Computed values

amorphous InGaZnO4 of low density (5.24 g/cm³), Zn atom (bonded to 4 O; 3.45 Å from the defect) at interstitial H (charge -1; as H on metal; nearest metals In at 1.9 Å, In at 2.1 Å, Ga at 3.1 Å, Ga at 3.1 Å and Zn at 3.4 Å) | LAK on r2SCAN geometries (remark: such values missed their lab check; a learned potential made the glass; usually not the lowest form at this charge) | quadrupole coupling C_Q of ⁶⁷Zn: -25.3 MHz